DFT results

With vdW-DF-cx, we obtain for Sr2N [R-3m] a calculated energy gap of a single layer in vacuum of 0.00 eV.